First-principles data

gaseous CF3NF2⁺ (doublet, cation of: pentafluoromethylamine) was studied in ωB97X-D3(BJ), where its spin population (Hirshfeld) of the carbon atom equals 0.04 and its spin population (Hirshfeld) of the nitrogen atom equals 0.63.